Calculated properties

an Al2O7Sn2(1 0 0) slab [C2/c] was studied in DFT (r2SCAN), where its surface energy γ equals 1.2 J/m^2.
Within r2SCAN+U, Li3Ni2O6Sb [C2/m] is found to have a mass per unit volume of 5.27 g/cm3 and a formation energy ΔEcp relative to the most competing phases of -28 meV per atom.
Within DFT (r2SCAN), OS2Y2 [P21/c] is found to have a calculated minimum direct band gap of 3.04 eV.
Cu as a dilute alloying solute in CoFe2Sn [F-43m] was studied in DFT (r2SCAN), where its ΔH_sol(Cu) equals -0.27 eV, its solution enthalpy ΔH_sol of Cu at the solid solubility limit equals -0.27 eV, its change in crystal volume on incorporating a single copper impurity equals 1.9 Å^3 and its change in heat of solution ΔH_sol on going from the elemental reference to saturation equals 0.00 eV.
Within r2SCAN+rVV10, a Mn2NbS6(2 0 -1) slab [C2/m] is found to have a surface energy γ of 0.2 J/m^2.
Al2H4O9Si2 [Cc] was studied in r2SCAN+D4, where its net spin moment equals 0.0 μB/atom.
Sc(TeO3)F [P21/m] was studied in DFT (r2SCAN), where its mass per unit volume equals 4.41 g/cm3, its formation energy ΔEcp relative to the most competing phases equals 38 meV per atom and its cohesive energy equals 5.17 eV atom⁻¹.
Within DFT (r2SCAN), K3O8SnTl3 [R-3m] is found to have a net spin moment of 0.0 μB/atom.
Within DFT (r2SCAN), a Si2TiZr(0 0 1) slab [Pmn21] is found to have a surface energy γ of 1.9 J/m^2.
Within hybrid DFT (HSE06), AgCuHgGeS4 [I-4] is found to have a calculated minimum direct band gap of 1.32 eV.
Ni6SnY12 [Im-3] was studied in DFT (r2SCAN), where its volume per atom equals 24 Å3/atom.
Within DFT (r2SCAN), Gd2Co7B3 [P6/mmm] (remark: the magnetic order is undecided) is found to have a highest magnetic moment on any atom of 7.30 μ_B, a volume magnetization μ0M of 0.12 T, an absolute spin polarisation at the Fermi level of 53 % and a lowest energy among non-FM spin configurations, referenced to FM of -51 meV per magnetic atom. Experimentally, Gd2Co7B3 (P6/mmm) has a saturation moment per atom of 0.688 μB.